| Compound | System | Theory | Remark | Result |
|---|---|---|---|---|
| GaN | Mg_i, 1×10²⁰ cm⁻³ of defects in the +2 charge state, neglecting phonon-carrier scattering | r2SCAN + T-matrix and Boltzmann transport | this method missed its lab check on dopants that give free carriers; the defect's scattering is probably a little low | κ_lat perpendicular to c at 300 K 124 W/m·K; lattice thermal conductivity along the c axis at 300 K 119 W/m·K |
| low-density a-InGaZnO4 (ρ = 5.53 g/cm³) | In atom (bonded to 5 O; 3.92 Å from the defect) at an O vacancy (charge 0; the missing O was bonded to 1 In, 1 Ga and 1 Zn; nearest metals Zn at 1.4 Å, Ga at 1.7 Å, In at 1.9 Å, Zn at 2.8 Å and Zn at 3.4 Å) | LAK on r2SCAN geometries | such values missed their lab check, which had only other elements; a learned potential made the glass; the sign means little, as η is near 1 | nuclear quadrupole interaction constant C_Q(¹¹⁵In) 245 MHz |